Calculated properties

DFT (r2SCAN) run on Y2B in R-3m, #166, cell parameters taken from Y2C finished: avg. NN distance r_NN = 2.570 Å, average B-site bond length (6 nearest neighbors) = 2.570 Å
DFT-PBEsol run on ceria (CeO2) in Fm-3m, +2% uniaxial strain along [111], other dimensions held finished: avg. NN distance r_NN = 2.343 Å, shortest bond length from Ce to its first coordination sphere = 2.343 Å, maximum first-shell Ce–neighbour separation r_max = 2.382 Å
DFT-PBEsol run on Ag (silver) in Fm-3m, #225, +3% [001]/[110] shear strain finished: avg. NN distance r_NN = 2.835 Å, shortest bond length from Ag to its first coordination sphere = 2.835 Å, maximum first-shell Ag–neighbour separation r_max = 2.896 Å
DFT-PBEsol run on TlV2S2 in I4/mmm, #139, cell parameters taken from Ni2TlS2 finished: avg. NN distance r_NN = 2.503 Å, average V-site bond length (4 nearest neighbors) = 2.345 Å